Q: What does r²SCAN give for NiK2O2 in No. 139?
A: The ρ_calc is 2.86 g/cm³ and the atomization energy per atom is 3.74 eV/atom.

Q: What does r²SCAN give for Rh3Li5O8 in No. 166?
A: The ρ_calc is 5.40 g/cm³, the formation energy ΔE_cp relative to the most competing phases is 5 meV atom⁻¹, the atomization energy per atom is 4.49 eV/atom and the total DOS at the Fermi energy is 0.06 per eV per atom.

Q: What does r²SCAN give for BeGeN2 in No. 26?
A: The ρ_calc is 4.96 g/cm³, the formation energy ΔE_cp relative to the most competing phases is -163 meV atom⁻¹ and the atomization energy per atom is 5.08 eV/atom.

Q: What does r²SCAN give for LaMgAg in P-62m?
A: The ρ_calc is 5.70 g/cm³, the formation energy ΔE_cp relative to the most competing phases is -26 meV atom⁻¹, the atomization energy per atom is 3.11 eV/atom and the total DOS at the Fermi energy is 1.04 per eV per atom.

Q: What does r2SCAN+rVV10 give for V2Nb2O7F5 in No. 1?
A: The ρ_calc is 3.84 g/cm³ and the atomization energy per atom is 5.93 eV/atom.

Task: estimate the r2SCAN+rVV10 result for rubidium tetraiodozincate (Rb2ZnI4) in No. 11.
Answer: ρ_calc 4.19 g/cm³, formation energy ΔE_cp relative to the most competing phases -32 meV atom⁻¹ and atomization energy per atom 2.61 eV/atom

Task: estimate the r2SCAN+rVV10 result for Zr2YTlS6 in No. 193.
Answer: ρ_calc 3.98 g/cm³, formation energy ΔE_cp relative to the most competing phases 43 meV atom⁻¹ and atomization energy per atom 5.45 eV/atom

Task: estimate the r2SCAN+rVV10 result for KOH·2H2O in No. 107.
Answer: ρ_calc 1.97 g/cm³, formation energy ΔE_cp relative to the most competing phases 20 meV atom⁻¹ and atomization energy per atom 3.59 eV/atom

Task: estimate the r2SCAN+rVV10 result for lithium zinc phosphide (LiZnP) in No. 216.
Answer: ρ_calc 3.73 g/cm³, formation energy ΔE_cp relative to the most competing phases -132 meV atom⁻¹ and atomization energy per atom 2.93 eV/atom

Q: What does r²SCAN give for AgMg2LiC6 in No. 1?
A: The ρ_calc is 2.50 g/cm³, the formation energy ΔE_cp relative to the most competing phases is 433 meV atom⁻¹ and the atomization energy per atom is 5.00 eV/atom.

Q: What does r2SCAN+rVV10 give for Cd2MgS3 in No. 164?
A: The ρ_calc is 4.98 g/cm³ and the atomization energy per atom is 3.33 eV/atom.

Task: estimate the r2SCAN+U result for Mn5SrO6 in No. 157.
Answer: ρ_calc 4.42 g/cm³ and formation energy ΔE_cp relative to the most competing phases 31 meV atom⁻¹

Task: estimate the r²SCAN result for Au3Pt2Na in No. 191.
Answer: ρ_calc 14.25 g/cm³, atomization energy per atom 3.86 eV/atom and total DOS at the Fermi energy 0.56 per eV per atom

Q: What does r2SCAN+rVV10 give for InNaS2 in No. 141?
A: The ρ_calc is 4.07 g/cm³, the formation energy ΔE_cp relative to the most competing phases is 65 meV atom⁻¹ and the atomization energy per atom is 3.54 eV/atom.

Q: What does r2SCAN+rVV10 give for Cu2RbI3 in No. 63?
A: The ρ_calc is 4.93 g/cm³, the formation energy ΔE_cp relative to the most competing phases is 65 meV atom⁻¹ and the atomization energy per atom is 2.88 eV/atom.

Q: What does r²SCAN give for CsPd3Bi5 in P6mm?
A: The ρ_calc is 8.78 g/cm³, the formation energy ΔE_cp relative to the most competing phases is 0 meV atom⁻¹, the atomization energy per atom is 3.03 eV/atom and the total DOS at the Fermi energy is 0.25 per eV per atom.